{"formula": "WCaN2", "sg": "P63/mmc", "xc": "PBE", "crystal density [g/cm3]": 9.19, "cohesive energy [eV atom⁻¹]": 6.13}
{"formula": "Ga2Hf3", "sg": "P4/mbm", "xc": "PBE", "crystal density [g/cm3]": 11.54, "energy relative to the most stable decomposition products [meV/atom]": 10, "cohesive energy [eV atom⁻¹]": 5.34, "electronic DOS g(EF) [per eV per atom]": 1.08}
{"formula": "TaCoBa2Se6", "sg": "P-3m1", "xc": "r2SCAN+rVV10", "computed VBM–CBM gap [eV]": 0.23}
{"formula": "Tl4RbF5", "sg": "I-4", "xc": "PBE0", "computed Eg^dir [eV]": 4.93, "crystal density [g/cm3]": 7.15}